Computed values

At the ωB97M-V//ωB97X-D3(BJ) (ωB97X-V for some structures) level, the addition WOF4(g) + HF(g) → W(OH)F5(g) (remark: not checked against measurements) shows a ΔH‡ (298 K, singlet path, vs. separated reactants) of 59.0 kJ mol⁻¹.
According to r2SCAN-D4//ωB97X-D3(BJ), the gas-phase reaction MoH2Cp2 + cyclo[CH2SiH2CH2SiH2] → MoH(CH2SiH2CH2SiH3)Cp2 (second reactant: a molecular model of a carbosilane ring of two Si; surface modeled: a low-k organosilicate) (remark: not checked against measurements) has a ΔH‡ (298 K, singlet path, vs. separated reactants) of 230.9 kJ mol⁻¹.
At the PBE0-D3(BJ)//ωB97X-D3(BJ) level, the protolytic elimination of H2 from SiHCl2F + HF to form SiCl2F2 in the gas phase (remark: the same calculation in ωB97M-V missed its lab check on activation energies) shows a ΔH‡ (298 K, singlet path, vs. separated reactants) of 124.1 kJ mol⁻¹.
According to PBE0-D3(BJ)//ωB97X-D3(BJ), the gas-phase protolysis Ti(N(CH3)2)3Cp + HCOOH → Ti(N(CH3)2)3(HCOO) + CpH (remark: the same calculation in ωB97M-V missed its lab check on activation energies; part of the path wasn't followed, so the barrier may be higher) has a ΔH‡ (298 K, singlet path, vs. separated reactants) of 61.3 kJ mol⁻¹.
According to PW6B95-D3(BJ)//ωB97X-D3(BJ), the homogeneous gas reaction in which GaF3 and SiH2I2 swap ligands to yield GaF2I and SiH2FI (remark: not checked against measurements) has a ΔH‡ (298 K, singlet path, vs. separated reactants) of -47.4 kJ mol⁻¹.
At the CCSD(T)//ωB97X-D3(BJ) level, the gas-phase protolysis Pt(CH3)2(CO)2 + HBr → Pt(CH3)Br(CO)2 + CH4 (remark: the same calculation in ωB97M-V missed its lab check on activation energies; its basis overbinds saddles with such heavy atoms, so the barrier is probably too low) shows a ΔH‡ (298 K, singlet path, vs. separated reactants) of 68.6 kJ mol⁻¹.
At the PBE0-D3(BJ)//ωB97X-D3(BJ) level, the gas-phase abstraction Sc(Me-amd)Cp2 + H → Sc(CH3NC(CH2)NCH3)Cp2 + H2 (Me-amd: N,N'-dimethylacetamidinate) (remark: the same calculation in ωB97M-V missed its lab check on activation energies) shows an enthalpy of activation at 298 K (doublet pathway, from separated reactants) of 17.3 kJ mol⁻¹.
At the PW6B95-D3(BJ)//ωB97X-D3(BJ) level, the gas-phase protolysis Rh(EtCp)(cod) + HI → Rh(cod)I + EtCpH (EtCpH: 1-ethylcyclopentadiene, cod: 1,5-cyclooctadiene) (remark: the same calculation in ωB97M-V missed its lab check on activation energies; the saddle lies below the separated products) shows a ΔH‡ (298 K, singlet path, vs. separated reactants) of 32.3 kJ mol⁻¹.
According to PW6B95-D3(BJ)//ωB97X-D3(BJ), the gas-phase protolysis W(CH3O)2Br3 + CH3OH → W(CH3O)3Br2 + HBr (remark: the same calculation in ωB97M-V missed its lab check on activation energies; the saddle lies below the separated products; strong spin-orbit coupling is left out) has an enthalpy of activation at 298 K (doublet pathway, from separated reactants) of -3.4 kJ mol⁻¹.
According to r2SCAN-D4//ωB97X-D3(BJ), the gas-phase oxidative addition Rh(acac)(CO) + HF → RhH(acac)F(CO) (acac: acetylacetonate) (remark: the same calculation in ωB97M-V missed its lab check on activation energies) has a ΔH‡ (298 K, singlet path, vs. separated reactants) of -19.8 kJ mol⁻¹.
At the ωB97M-V//ωB97X-D3(BJ) level, the abstraction reaction CH3 + Ir(Me-amd)(CO)2 → CH4 + Ir(CH3NC(CH2)NCH3)(CO)2 (gas phase) (Me-amd: N,N'-dimethylacetamidinate) (remark: this method missed its lab check on activation energies) shows an enthalpy of activation at 298 K (doublet pathway, from separated reactants) of 39.8 kJ mol⁻¹.
At the ωB97M-V//ωB97X-D3(BJ) level, the protolytic elimination of CH4 from Ta(CH3)(NH2)2Cl2 + NH3 to form Ta(NH2)3Cl2 in the gas phase (remark: this method missed its lab check on activation energies) shows a ΔH‡ (298 K, singlet path, vs. separated reactants) of 40.2 kJ mol⁻¹.
According to PW6B95-D3(BJ)//ωB97X-D3(BJ), the gas-phase insertion MoCp2Cl2 + SiCl2 → Mo(SiCl3)Cp2Cl (remark: the same calculation in ωB97M-V missed its lab check on activation energies; spin-contaminated) has a ΔH‡ (298 K, singlet path, vs. separated reactants) of -10.7 kJ mol⁻¹.
At the PW6B95-D3(BJ)//ωB97X-D3(BJ) level, the homogeneous gas reaction in which NbI5 and SiH(CH3)3 swap ligands to yield NbHI4 and SiI(CH3)3 (remark: not checked against measurements) shows a ΔH‡ (298 K, singlet path, vs. separated reactants) of 24.6 kJ mol⁻¹.
At the r2SCAN-D4//ωB97X-D3(BJ) level, the protolytic elimination of HF from TaCl2F3 + HCl to form TaCl3F2 in the gas phase (remark: the same calculation in ωB97M-V missed its lab check on activation energies; the saddle lies below the separated products) shows a ΔH‡ (298 K, singlet path, vs. separated reactants) of 7.9 kJ mol⁻¹.
According to PBE0-D3(BJ)//ωB97X-D3(BJ), the formation of Co(CH2CHCH2)(C2H5)I(CO)2 from Co(CH2CHCH2)(CO)2 and CH3CH2I by gas-phase oxidative addition (remark: the same calculation in ωB97M-V missed its lab check on activation energies; backside and radical paths weren't searched) has a ΔH‡ (298 K, singlet path, vs. separated reactants) of 111.0 kJ mol⁻¹.
At the PW6B95-D3(BJ)//ωB97X-D3(BJ) level, the protolytic elimination of HF from W(OH)F5 + H2O to form W(OH)2F4 in the gas phase (remark: the same calculation in ωB97M-V missed its lab check on activation energies) shows a ΔH‡ (298 K, singlet path, vs. separated reactants) of 61.2 kJ mol⁻¹.
According to PBE0-D3(BJ)//ωB97X-D3(BJ), the protolytic elimination of CH4 from BF(CH3)2 + HF to form BF2CH3 in the gas phase (remark: the same calculation in ωB97M-V missed its lab check on activation energies) has a ΔH‡ (298 K, singlet path, vs. separated reactants) of 78.7 kJ mol⁻¹.
According to PBE0-D3(BJ)//ωB97X-D3(BJ), the gas-phase protolysis Ni(CH2CHCH2)Cp + (CH3)2NNH2 → Ni(CH3N(CH3)NH)Cp + CH3CHCH2 (remark: the same calculation in ωB97M-V missed its lab check on activation energies) has a ΔH‡ (298 K, singlet path, vs. separated reactants) of 61.1 kJ mol⁻¹.
According to PW6B95-D3(BJ)//ωB97X-D3(BJ), the homogeneous gas reaction in which Sn(CH3)3Cl and Al(CH3)3 swap ligands to yield Sn(CH3)4 and Al(CH3)2Cl (remark: not checked against measurements) has a ΔH‡ (298 K, singlet path, vs. separated reactants) of 2.3 kJ mol⁻¹.
At the PBE0-D3(BJ)//ωB97X-D3(BJ) level, the protolytic ligand exchange Mo(N(CH3)2)4 + N2H4 → Mo(N(CH3)2)3(NH2NH) + HN(CH3)2 in the gas phase (remark: the same calculation in ωB97M-V missed its lab check on activation energies) shows a ΔH‡ (298 K, singlet path, vs. separated reactants) of 40.7 kJ mol⁻¹.
At the r2SCAN-D4//ωB97X-D3(BJ) level, the gas-phase abstraction W((CH3)3CN)2(N(CH3)2)2 + H → W((CH3)3CN)2(CH3NCH2)(N(CH3)2) + H2 (remark: the same calculation in ωB97M-V missed its lab check on activation energies) shows an enthalpy of activation at 298 K (doublet pathway, from separated reactants) of -18.9 kJ mol⁻¹.
According to PW6B95-D3(BJ)//ωB97X-D3(BJ), the gas-phase abstraction Si(CH3)3(N(CH3)2) + O → Si(CH2)(CH3)2(N(CH3)2) + OH (remark: the same calculation in ωB97M-V missed its lab check on activation energies) has an enthalpy barrier at 298 K with respect to the free reactants on the triplet potential energy surface of 1.0 kJ mol⁻¹.
At the r2SCAN-D4//ωB97X-D3(BJ) level, the gas-phase protolysis Cu(P(CH3)3)Cp + N2H4 → Cu(P(CH3)3)(NH2NH) + CpH (remark: the same calculation in ωB97M-V missed its lab check on activation energies; the saddle lies below the separated products) shows a ΔH‡ (298 K, singlet path, vs. separated reactants) of 75.2 kJ mol⁻¹.